C_O near the a-HfO$_{2}$/a-InGaZnO$_{4}$ interface, 3.7 Å into the amorphous InGaZnO4 from interface 2
functional: DFT (r2SCAN)
remark: one site in one model; one charge is only metastable; the glass itself may hold the carrier; includes a wider rearrangement of the stack; an unsure charge correction; the same calculation in HSE06 missed its lab check
transition level above valence band of amorphous InGaZnO4 (+6/+4): 1.70 eV

reaction Ir(EtCp)(cod)* → Ir(cyclo[C(CHCH3)CHCHCHCH])(cod)* + H* on Ir(211) precovered with 5.5 H per nm², 1.82 nm² cell, cod: 1,5-cyclooctadiene
functional: harmonic transition-state theory on rev-vdW-DF2
remark: this method missed its lab check on clean surfaces' barriers; any barrier to entering the layer is left out; may be too fast, as any rise to the separated fragments isn't counted
log10 of the reaction probability per collision from the gas (300 °C, if the layer doesn't block it): 0.0

gallium arsenide, silicon–zinc defect pair (Si$_{\mathrm{Ga}}$–Zn$_{\mathrm{Ga}}$), charge 0
functional: DFT (r2SCAN)
Bader charge of Ga (mean over 4 atoms 5.3 Å from the defect's centre): 0.67 e
Bader charge of Ga (one atom 6.0 Å from the defect's centre): 0.67 e

alpha-aluminum oxide, oxygen-site selenium (Se$_{\mathrm{O}}$), charge +1, spin 1/2, about C2 symmetry, nucleus: O with 4 Al at 1.83 to 1.98 Å, 2.92 Å from the atom with the most spin, mean of 2 alike
functional: DD-PBE0 on HSE06 geometries
remark: this charge is never the stable one
isotropic ¹⁷O hyperfine coupling a: -3.77 MHz
axial ¹⁷O hyperfine coupling b (A∥ = a + 2b): -2.14 MHz
quadrupole coupling eQVzz/h of ¹⁷O: -2.54 MHz
net spin on the atom (in its Voronoi cell): 0.012 electrons

Ge(100)-(2×1):F with one F on each dimer atom, etch step (*Ge)2(*GeF)GeF + F(g) → (*Ge)2GeF2 + *GeF• (F• breaking the Ge-Ge dimer bond), 1.28 nm² cell
functional: HSE06-D3(BJ)//r²SCAN+rVV10
remark: not checked against measurements
reaction energy (from the separated reactants to the product): -3.45 eV

rhenium in P6$_{3}$/mmc, free-standing 0.22 nm thick (0001) film, 1 atomic layer, 300 K, current along [1-100]
functional: DFT (r2SCAN)
remark: not checked against measurements; the relaxation wasn't fully converged; magnetic here, unlike the bulk, perhaps spuriously
ballistic conductance per width: 9.04 G₀/nm
ballistic conductance per cross-sectional area: 3.14 ×10¹⁵ S/m²
ratio to the bulk's ballistic conductance per area: 2.82
ratio to the bulk's conductivity (at the same constant relaxation time): 4.38
share of the ballistic conductance in the majority spin channel: 47 %

Cl-decorated O vacancy close to the interface of Si$_{4}$O$_{5}$N$_{2}$ on Si(001), 0.3 Å into the amorphous Si4O5N2 from interface 1
functional: hybrid DFT (HSE06)
remark: one site in one model; the passivant doesn't stay bonded at the defect; its depth differs with its charge
net spin moment (charge state -1): 0.00 μB
length of the Cl atom's shortest bond, to Si (charge state -1): 2.054 Å
intrinsic atomic orbital (IAO) charge of the Cl atom (charge state -1): -0.30 e

gallium phosphide, tellurium–vacancy defect pair (Te$_{\mathrm{P}}$–V$_{\mathrm{Ga}}$), charge +1, spin 3/2, about C3v symmetry, nucleus: Ga with 3 P at 2.34 to 2.35 Å and 1 Te at 2.68 Å, 4.58 Å from the atom with the most spin, mean of 3 alike
functional: r²SCAN on HSE06 geometries
remark: the ground state is unsure; the isotropic part lacks core polarization; in a test radical the isotropic part was over 25% off the all-electron value
isotropic ⁶⁹Ga hyperfine coupling a: 4.14 MHz
axial ⁶⁹Ga hyperfine coupling b (A∥ = a + 2b): 2.68 MHz